Calculated properties

According to HSE06 on r2SCAN geometries, an O atom (neighbours Zn at 1.96 Å (which has 5 O), Zn at 1.99 Å (4 O), Zn at 2.01 Å (4 O), In at 2.08 Å (4 O); 2.57 Å from the defect) at an O vacancy holding one H (charge -1; as H on metal; the missing O was bonded to 2 In and 1 Zn; nearest metals In at 1.7 Å, Zn at 1.8 Å, In at 2.6 Å, Zn at 2.8 Å and In at 3.0 Å) in a-In-Zn-O (cation ratio In:Zn = 1:5) (remark: such values missed their lab check; a learned potential made the glass; it may ionize in a larger cell; metals trap two of the electrons, and in HSE06 such forms are almost never as stable as charge +1) has a C_Q (e²qQ/h) of ¹⁷O of 1.26 MHz and an electric-field-gradient (EFG) asymmetry η of 0.32.